Computed values

| Compound | Space group | Method | Theoretical band gap [eV] |
|---|---|---|---|
| Y3Au3Ag3Al2Ga | Imm2 | HSE03 | 0.00 |